Computed values

With VASP (PBEsol), we obtain for BP doped to 10^17.15 cm⁻³ with beryllium, grown at 1100 °C in 10^−3 bar of hydrogen with the anion chemical potential a fraction 0 of the way from the anion-poor to the anion-rich limit, and subsequently annealed at 575 °C a decimal logarithm of the hole number density per cubic centimetre of 17.08, an acceptor ionization energy of 0.0710 eV and a supersaturation (μ − μ_sat) of -0.816 eV.
With r2SCAN meta-GGA, we obtain for Cu3Au-type La₃In (110) a γ_surf of 0.96 J/m2.